r2SCAN meta-GGA gives MgIrZn in Amm2 (remark: doubtful: it includes the strain energy of another functional's geometry) a formation energy of -0.37 eV per atom.
r2SCAN meta-GGA gives LuNi2Sb in P63/mmc a formation energy of -0.61 eV per atom.
DFT-LDA gives Mn2FeIr2CoGa2 in P-4m2 (remark: doubtful: it includes the strain energy of another functional's geometry) a formation energy of -0.13 eV per atom.
DFT (PBEsol) gives HfVSe2S2 in P-3m1 (SL with (m, n) = (2, 2)) (remark: doubtful: it includes the strain energy of another functional's geometry) a formation energy of -1.04 eV per atom.
PET-MAD-S 1.6 (machine-learned potential) gives TaTiSi (tantalum titanium silicide) in P4/nbm (SL with (m, n) = (2, 2)) a formation energy of -0.69 eV per atom.
DFT (PBEsol) gives TaMo2 in Fd-3m a formation energy of 0.05 eV per atom.
PET-OMat-S (machine-learned potential) gives LaScAg2Cd2P4 in P3m1 (SL with (m, n) = (2, 2)) a formation energy of -0.61 eV per atom.
PET-MAD-S 1.6 (machine-learned potential) gives the Y-Zn-Al compound YZn2Al2 in P4/nmm a formation energy of -0.44 eV per atom.
DFT (PBEsol) predicts that AgCdInS3 (silver cadmium indium sulfide) in Cm has a formation energy of -0.48 eV per atom.
r2SCAN meta-GGA predicts that Mg2YSiGe in Cmme (SL with (m, n) = (2, 2)) has a formation energy of -0.46 eV per atom.
PET-OMAD-S+D3(BJ) (machine-learned potential) gives ordered Ba0.5Ca0.5ZnBiH in Pm (SL with (m, n) = (1, 1)) a formation energy of -0.54 eV per atom.
DFT (PBEsol) gives ZrNbCN in Pmma a formation energy of -1.17 eV per atom.
RPA@r2SCAN gives Ti2Fe3As2 (titanium iron arsenide) in R3m a formation energy of -0.48 eV per atom.
MACE-MPA-0 (machine-learned potential) predicts that the Mn-Cu-Ni compound Mn2Cu5Ni5 in Pmc21 (SL with (m, n) = (2, 2)) has a formation energy of 0.03 eV per atom.
optB88-vdW predicts that PdCuTe2Se2 in P2/m (SL with (m, n) = (1, 1)) (remark: doubtful: it includes the strain energy of another functional's geometry) has a formation energy of -0.14 eV per atom.
DFT-LDA predicts that the Ta-W compound TaW2 in Fd-3m (remark: doubtful: it includes the strain energy of another functional's geometry) has a formation energy of 0.13 eV per atom.